First-principles data

Hf3Co4Zn (space group R-3m) was studied in r2SCAN meta-GGA, where its average screening-induced shift of the cobalt 2p3/2 level equals -0.07 eV. Within r2SCAN meta-GGA, VFeCo₄Ga₂ (space group No. 166) is found to have an average screening-induced shift of the cobalt 2p3/2 level of -0.26 eV. Ti₃MnFe₂Co₂ (space group No. 166) was studied in r2SCAN meta-GGA, where its average screening-induced shift of the cobalt 2p3/2 level equals 0.01 eV.